First-principles data

We ran DFT (PBEsol) on the (100) surface plane of InGa<sub>3</sub>N<sub>4</sub> (indium gallium nitride) (space group #121) (4.6 Å film) and found that its E<sub>surf</sub> is 2.1 J m⁻².

We ran Stillinger-Weber (force field) on the (11-20) surface plane of ZnCd<sub>2</sub>S<sub>2</sub>Te (space group #156) (10.4 Å film) and found that its E<sub>surf</sub> is 0.7 J m⁻².

We ran DFT (r2SCAN) on the (010) surface plane of intermetallic TaMo (space group #12) (4.5 Å film) and found that its E<sub>surf</sub> is 2.9 J m⁻².

We ran SevenNet-l3i5+D3(BJ) (machine-learned potential) on the (100) surface plane of GaP (gallium phosphide) (space group #136) (13.3 Å film) and found that its E<sub>surf</sub> is 0.7 J m⁻². Experiment gives GaP (F-43m) a surface energy of 2.6 J/m² (single crystal, (100) face, indentation bend fracture).

We ran hybrid DFT (HSE06) on the (11-20) surface plane of intermetallic InAuCuBi (space group #156) (8.7 Å film) (remark: doubtful: it includes the strain energy of another functional's geometry) and found that its E<sub>surf</sub> is 0.7 J m⁻².

When the (11-20) surface plane of SnSi<sub>3</sub>CGe<sub>3</sub> (space group #160) (7.6 Å film) is calculated with DFT (PBEsol), the E<sub>surf</sub> is 1.2 J m⁻².

When the (010) surface plane of Ca<sub>2</sub>AgGaN (calcium silver gallium nitride) (space group #11) (5.4 Å film) is calculated with DFT (PBEsol), the E<sub>surf</sub> is 1.0 J m⁻².

When the (001) surface plane of NiSiO<sub>3</sub> (space group #15) (9.7 Å film) is calculated with PET-OMat-S (machine-learned potential) (remark: doubtful: the cells may differ in a second way, such as a distortion that only some of them made, so their differences needn't come from the stated change), the E<sub>surf</sub> is 1.1 J m⁻².

When the (10-10) surface plane of intermetallic CrIr<sub>2</sub> (space group #189) (12.4 Å film) is calculated with BLYP (remark: doubtful: it includes the strain energy of another functional's geometry), the E<sub>surf</sub> is 2.0 J m⁻².

We ran hybrid DFT (HSE06) on the (10-11) surface plane of intermetallic RhPt<sub>2</sub>Sn<sub>4</sub> (space group #166) (10.9 Å film) (remark: doubtful: it includes the strain energy of another functional's geometry) and found that its E<sub>surf</sub> is 0.9 J m⁻².

We ran DFT (PBEsol) on the (001) surface of LiVSi2O6 (space group C2/c) (7.4 Å film) and found that its E<sub>surf</sub> is 1.3 J m⁻².

When the (100) surface plane of Ca<sub>4</sub>Pd<sub>2</sub>N (calcium palladium nitride) (space group #139) (11.7 Å film) is calculated with HSE03 (remark: doubtful: it includes the strain energy of another functional's geometry), the E<sub>surf</sub> is 0.6 J m⁻².

When the (100) surface plane of intermetallic CoPtCu (space group #107) (6.7 Å film) is calculated with DFT (r2SCAN), the E<sub>surf</sub> is 2.1 J m⁻².

When the (100) surface plane of TaLa<sub>2</sub>N<sub>3</sub>O (space group #71) (5.9 Å film) is calculated with MACE-MPA-0 (machine-learned potential), the E<sub>surf</sub> is 1.2 J m⁻².

We ran BEEF-vdW on the (100) surface of TaRuRhGe (space group I-4m2) (4.0 Å film) (remark: doubtful: it includes the strain energy of another functional's geometry) and found that its E<sub>surf</sub> is 2.2 J m⁻².

When the (10-10) surface plane of intermetallic LaPdPb (space group #189) (20.1 Å film) is calculated with vdW-DF3-opt2 (remark: doubtful: it includes the strain energy of another functional's geometry), the E<sub>surf</sub> is 1.1 J m⁻².

We ran HSEsol on the (101) surface of Zr5RuCo4 (space group P4/mmm) (9.3 Å film) (remark: doubtful: it includes the strain energy of another functional's geometry) and found that its E<sub>surf</sub> is 2.6 J m⁻².

We ran DFT (PBEsol) on the (11-20) surface of Sn2Ge3SeTe4 (space group R3m) (8.7 Å film) and found that its E<sub>surf</sub> is 0.3 J m⁻².

We ran hybrid DFT (HSE06) on the (100) surface plane of BaIrNiAs<sub>2</sub> (barium iridium nickel arsenide) (space group #119) (10.0 Å film) (remark: doubtful: it includes the strain energy of another functional's geometry) and found that its E<sub>surf</sub> is 0.6 J m⁻².

We ran hybrid DFT (HSE06) on the (110) surface plane of intermetallic Fe<sub>3</sub>CoNi (space group #99) (3.5 Å film) (remark: doubtful: it includes the strain energy of another functional's geometry) and found that its E<sub>surf</sub> is 1.8 J m⁻².

We ran DFT (r2SCAN) on the (101) surface of Ta3Mo2Fe (space group P4/mmm) (9.0 Å film) and found that its E<sub>surf</sub> is 3.2 J m⁻².

We ran hybrid DFT (HSE06) on the (100) surface plane of intermetallic SrCo<sub>2</sub>Ga<sub>2</sub> (space group #139) (6.2 Å film) (remark: doubtful: it includes the strain energy of another functional's geometry) and found that its E<sub>surf</sub> is 0.3 J m⁻².

When the (100) surface plane of intermetallic Ti<sub>4</sub>VIr<sub>3</sub> (space group #139) (10.8 Å film) is calculated with DFT (r2SCAN), the E<sub>surf</sub> is 2.2 J m⁻².

When the (100) surface of ThCl4 (space group I41/a) (9.7 Å film) is calculated with DFT (r2SCAN), the E<sub>surf</sub> is 0.2 J m⁻².